Calculated properties

DFT-LDA run on NbAsP (space group C2/m), (100) surface, 12.1 Å film (remark: doubtful: it includes the strain energy of another functional's geometry) finished: surface energy σ = 1.8 J/m2
DFT (PBEsol) run on MnCo2(0001) slab (space group P-3m1), d_slab = 6.0 Å (remark: doubtful) finished: surface energy σ = 2.5 J/m2
SevenNet-l3i5 (machine-learned potential) run on In2GaAs3(11-20) slab (space group P3m1), d_slab = 8.4 Å finished: surface energy σ = 0.4 J/m2
r2SCAN meta-GGA run on HfZrSe4 (space group R-3m), (11-20) surface, 7.4 Å film finished: surface energy σ = 0.3 J/m2
PBE+D3(BJ) run on CuIn2PS2(100) slab (space group I-4m2), d_slab = 6.0 Å finished: surface energy σ = 0.8 J/m2
PET-OMat-S (machine-learned potential) run on In3GaN3As (space group P3m1), (11-20) surface, 8.9 Å film finished: surface energy σ = 0.4 J/m2
PET-OMAD-S (machine-learned potential) run on MnP-type zirconium monotelluride(001) slab, d_slab = 3.5 Å finished: surface energy σ = 1.1 J/m2
DFT-LDA run on hcp Y (space group P63/mmc), (10-10) surface, 18.7 Å film (remark: doubtful: it includes the strain energy of another functional's geometry) finished: surface energy σ = 1.1 J/m2
SevenNet-l3i5 (machine-learned potential) run on PtCu5(10-10) slab (space group P-3m1), d_slab = 9.1 Å finished: surface energy σ = 1.6 J/m2
DFT-LDA run on lanthanum yttrium oxide (LaYO3) (space group P21/m), (010) facet, d_slab = 3.8 Å (remark: doubtful: it includes the strain energy of another functional's geometry) finished: surface energy σ = 1.1 J/m2
SevenNet-0 (machine-learned potential) run on ZrSiC2(11-20) slab (space group R3m), d_slab = 8.2 Å finished: surface energy σ = 1.6 J/m2
PET-OMat-S (machine-learned potential) run on dhcp cobalt(0001) slab, d_slab = 6.1 Å finished: surface energy σ = 2.1 J/m2; vs experiment: Co (Fm-3m): mean surface energy = 2.282 J/m² (high temperature, near melting point)
DFT (PBE) run on FeSi-type cobalt monosilicide(001) slab, d_slab = 11.0 Å (remark: doubtful: it includes the strain energy of another functional's geometry) finished: surface energy σ = 1.9 J/m2
MACE-MPA-0 (machine-learned potential) run on Cu3Au-type Pt3Zn(111) slab, d_slab = 4.5 Å finished: surface energy σ = 1.5 J/m2
SevenNet-l3i5 (machine-learned potential) run on CoCuAl3 (space group P3m1), (11-20) surface, 8.1 Å film finished: surface energy σ = 1.4 J/m2
r2SCAN meta-GGA run on ordered Ta0.5Nb0.5N(010) slab (space group Pmm2), d_slab = 4.4 Å finished: surface energy σ = 3.4 J/m2
PET-OMat-S (machine-learned potential) run on AgCu2(10-10) slab (space group P-3m1), d_slab = 9.3 Å finished: surface energy σ = 1.1 J/m2
DFT (PBEsol) run on HfO2 (space group Pca21), (100) surface, 10.4 Å film (remark: doubtful: the cells may differ in a second way, such as a distortion that only some of them made, so their differences needn't come from the stated change) finished: surface energy σ = 1.6 J/m2
DFT-LDA run on MgAg(11-20) slab (space group R-3m), d_slab = 6.0 Å finished: surface energy σ = 1.0 J/m2
DFT (PBEsol) run on wolframite-type ScNbO4 (space group P2/c), (001) surface, 5.1 Å film finished: surface energy σ = 1.2 J/m2
PET-OMat-S (machine-learned potential) run on Ti3CN2(100) slab (space group C2/m), d_slab = 4.5 Å finished: surface energy σ = 3.3 J/m2
DFT (PBEsol) run on Fe3PtNi2 (space group C2/m), (100) surface, 7.7 Å film finished: surface energy σ = 2.6 J/m2
DFT (PBEsol) run on indium oxide (In2O3) (space group Pbcn), (010) facet, d_slab = 5.6 Å (remark: doubtful: it includes the strain energy of another functional's geometry) finished: surface energy σ = 1.4 J/m2
DFT (PBEsol) run on MnP-type platinum monogermanide(010) slab (space group Pnma), d_slab = 3.7 Å finished: surface energy σ = 0.9 J/m2